First-principles data

The point defect H_C in B₄C (space group Cm, No. 8) (substitutional site 2a, coordination number 4 with B ligands, mean bond length at the site 1.56 Å) was studied in r²SCAN with HSE06 band edges (remark: the host's gap may be too narrow; this method missed its lab check), where its (1+/0) thermodynamic transition level above the valence band edge equals 0.43 eV, its (1+/0) thermodynamic transition level below the conduction band edge equals 3.36 eV, its (0/1−) thermodynamic transition level above the valence band edge equals 1.10 eV and its (0/1−) thermodynamic transition level below the conduction band edge equals 2.69 eV.
The point defect Ru_Ta in B-Ta₂O₅ (space group C2/c, No. 15) was studied in DD-RSH-CAM (remark: less sure for a partly filled d or f shell), where its (3+/1+) thermodynamic transition level above the valence band edge equals 1.22 eV, its (3+/1+) thermodynamic transition level below the conduction band edge equals 4.44 eV, its (1+/0) thermodynamic transition level above the valence band edge equals 1.68 eV, its (1+/0) thermodynamic transition level below the conduction band edge equals 3.98 eV, its (0/1−) thermodynamic transition level above the valence band edge equals 2.81 eV and its (0/1−) thermodynamic transition level below the conduction band edge equals 2.84 eV.
Within DD-RSH-CAM, the point defect Clᵢ in 2H-MoS₂ (remark: a lower state may be missing; this method missed its lab check) is found to have a (1+/1−) thermodynamic transition level above the valence band edge of 0.49 eV and a (1+/1−) thermodynamic transition level below the conduction band edge of 0.98 eV.
Cr on Ga's site in beta-Ga2O3 (space group C2/m) (on the Ga site with 4 O neighbours at a mean 1.84 Å, net spin 1 μB at charge +2 and 2 μB at charge +1, in a metastable form at charge +1) was studied in DFT-r2SCAN (remark: this method missed its lab check), where its (2+/1+) thermodynamic transition level above the valence band edge equals 0.66 eV and its (2+/1+) thermodynamic transition level below the conduction band edge equals 2.36 eV.
Within r²SCAN+rVV10 with HSE06 band edges + a hydrogenic model with r²SCAN's band mass, the point defect B_Sb in GaSb (remark: an unsure finite-size correction; spin-orbit coupling matters here, and is left out) is found to have a (0/1−) thermodynamic transition level above the valence band edge of 0.02 eV, a (0/1−) thermodynamic transition level below the conduction band edge of 0.86 eV, a (1−/2−) thermodynamic transition level above the valence band edge of 0.06 eV and a (1−/2−) thermodynamic transition level below the conduction band edge of 0.81 eV.
The point defect Auᵢ in GaN (energetically preferred configuration in each charge state) was studied in DFT-HSE06 (remark: not checked against measurements), where its (1+/0) thermodynamic transition level above the valence band edge equals 3.18 eV, its pressure coefficient of the energy separation from the VBM up to the (+1/0) level equals 7 meV/GPa and its pressure derivative of the (+1/0) level depth below the conduction-band minimum equals 31 meV/GPa.
Within G₀W₀@r²SCAN + r²SCAN relaxation energies, P on O's site in alpha-quartz SiO2 (space group P3221) (remark: a charge may not be stable; the host's gap may be too narrow; not converged with the cell's size; not checked against measurements) is found to have a (1+/0) thermodynamic transition level above the valence band edge of 3.29 eV.
Mg_Sn in free-standing monolayer 1T-SnS₂ was studied in r²SCAN+rVV10 (remark: such values missed their lab check), where its (0/2−) thermodynamic transition level above the valence band edge equals 1.41 eV, its (0/2−) thermodynamic transition level below the conduction band edge equals 0.54 eV and its (0/-2) transition level referenced to vacuum equals -5.70 eV.
The point defect Os_Al in AlN (energetically preferred configuration in each charge state) was studied in DD-r²SCAN (remark: not checked against measurements), where its (1+/0) thermodynamic transition level above the valence band edge equals 3.64 eV, its pressure coefficient of the energy separation from the VBM up to the (+1/0) level equals 6 meV/GPa and its pressure derivative of the (+1/0) level depth below the conduction-band minimum equals 38 meV/GPa.
Within r²SCAN+rVV10 on r²SCAN geometries, interstitial Ru in amorphous SiBCN containing 8% H (ground-state site in each structural model, averaged over models) (remark: not checked against measurements; the glass is a bond-switching model; the guest binds to a flaw of the glass in some cells; charge or spin leaves the guest in some cells; inside a band) is found to have a (4+/3+) thermodynamic transition level above the valence band edge of -1.14 eV and a (3+/2+) thermodynamic transition level above the valence band edge of -0.14 eV.
Within DD-RSH-CAM, the point defect Sb_Si in alpha-Si₃N₄ (6c site, 4-fold coordinated by nitrogen, average site–N distance 1.74 Å) (remark: a charge may not be stable; the carriers may be the host's own; this method missed its lab check) is found to have a (2−/3−) thermodynamic transition level above the valence band edge of 6.22 eV, a (2−/3−) thermodynamic transition level below the conduction band edge of 1.03 eV, a (3−/4−) thermodynamic transition level above the valence band edge of 6.37 eV and a (3−/4−) thermodynamic transition level below the conduction band edge of 0.88 eV.
Within DD-r²SCAN, the point defect Zr_Y in cubic Y₂O₃ (space group Ia-3, No. 206) (energetically preferred configuration in each charge state) (remark: its two charges lie on unlike sites or axes; not checked against measurements) is found to have a (0/1−) thermodynamic transition level above the valence band edge of 6.23 eV, a pressure coefficient of the energy separation from the VBM up to the (0/-1) level of 28 meV/GPa and a pressure derivative of the (0/-1) level depth below the conduction-band minimum of 1 meV/GPa.